DFT results

Compound & Symmetry & System & Theory & Nearest-neighbor distance of Cd in bulk, q = -1 [angstrom] & q_Löwdin(Cd), bulk, defect charge -1 [e] \\
\hline
GaSb & F-43m & Cd on Ga's site at the Ga core of the 30° Shockley partial, Burgers vector 1/6⟨112⟩, line along ⟨110⟩, glide plane (111), core structure: glide set, with its core atoms paired along the line, one defect per 17.3 Å of line & r²SCAN & 2.75 & 1.20 \\